cubic rubidium hexabromotellurate was studied in vdW-DF2, where its V/N equals 38 Å³ per atom.
bismuth oxyselenide (Bi₂O₂Se) [I4/mmm] (structure from r2SCAN relaxation) was studied in CAM-B3LYP, where its theoretical direct band gap equals 4.63 eV.